Simulation summary

compound  symmetry  method  remark  net magnetization [Bohr magnetons per atom]
CaNpF₆  P2₁/m  DFT-r2SCAN  -  0.00
KTi2(BO3)3  P63/m  r²SCANh  -  0.00
Na₂HgHfF₈  P222  DFT-r2SCAN  -  0.00
filled skutterudite ThFe₄P₁₂  -  DFT-PBE  -  0.00
Li4Ni3F12  R-3  DFT-r2SCAN  the magnetic order is undecided  0.21
CoZnH₃  Pm-3m  DFT-r2SCAN  -  0.00
LaPS  P2₁/m  r²SCAN+rVV10  -  0.00
CaNi₄Sn₂  I4/mcm  r²SCAN+rVV10  -  0.00